r2SCAN on HSE06 geometries predicts that a beryllium-for-boron substitution paired with a carbon-for-boron substitution in h-BN [P63/mmc, hexagonal] (at the measured lattice, charge -1, spin 1/2, about Cs symmetry, nucleus: Be with 3 N at 1.55 to 1.56 Å, part of the defect, 2.53 Å from the atom with the most spin) has an isotropic hyperfine coupling constant for ⁹Be of -0.21 MHz, a ⁹Be anisotropic hyperfine parameter b (A∥ = a + 2b) of -0.22 MHz, a ⁹Be quadrupole coupling constant of 2.28 MHz and a net spin within the atom's Voronoi cell of 0.012 electrons.
HSE06 gives a beryllium-for-gallium substitution paired with a magnesium-for-gallium substitution in GaN (charge -1, spin 1/2, about C1 symmetry, nucleus: Be with 4 N at 1.79 to 1.83 Å, part of the defect, 1.83 Å from the atom with the most spin) an isotropic hyperfine coupling constant for ⁹Be of 4.58 MHz, a ⁹Be anisotropic hyperfine parameter b (A∥ = a + 2b) of -0.99 MHz, a ⁹Be quadrupole coupling constant of 0.42 MHz, an asymmetry parameter η of 0.37, a net spin within the atom's Voronoi cell of -0.004 electrons and a N_s↑ − N_s↓ in the atom's PAW sphere of -0.003 electrons.